{"formula": "La2InAlO6", "sg": "Cmc21", "xc": "r2SCAN+rVV10", "calculated E_g [eV]": 3.16}
{"formula": "SrCdSn", "sg": "P-62m", "case": "(21-31) surface", "xc": "r²SCAN", "surface energy [J m-2]": 0.71}
{"formula": "Rb2BeSe2", "sg": "Ibam", "xc": "r2SCAN+rVV10", "modulus of rigidity [GPa]": 11, "E-modulus [GPa]": 28}
{"formula": "osmium disilicide", "sg": "Cmce", "xc": "r²SCAN", "formation energy [eV/atom]": -0.48, "experimental value": "formation enthalpy -114.7 kJ/mol"}
{"formula": "Cu3AsO4", "sg": "I-42m", "xc": "HSE06+D3", "formation energy [eV/atom]": -0.69}
{"formula": "UReB4", "sg": "P2/m", "xc": "r²SCAN", "modulus of rigidity [GPa]": 200, "E-modulus [GPa]": 473}
{"formula": "Ni2SnSe2", "sg": "I4/mmm", "xc": "r2SCAN+rVV10", "B_0 [GPa]": 66}
{"formula": "Mg2RuH6", "sg": "Fm-3m", "xc": "r²SCAN", "modulus of rigidity [GPa]": 57, "E-modulus [GPa]": 139}
{"formula": "Sc18Hf4Zn41", "sg": "P3", "xc": "r²SCAN", "formation energy [eV/atom]": -0.36}
{"formula": "LaGdCl6", "sg": "R3", "xc": "HSE06", "calculated E_g [eV]": 6.13}
{"formula": "Co3Ni4Ga5", "sg": "Pmm2", "xc": "r²SCAN", "modulus of rigidity [GPa]": 57, "E-modulus [GPa]": 154}
{"formula": "(001) RbPb2I4Br surface", "sg": "I4/mcm", "xc": "HSE06, as a correction to r2SCAN+rVV10", "remark": "about 0.9 eV more on a face of like energy; the crystal distorts in a learned potential", "E_vac − E_VBM (HSE06) [eV]": 5.51, "depth of the HSE06 conduction band minimum below the vacuum level [eV]": 2.43}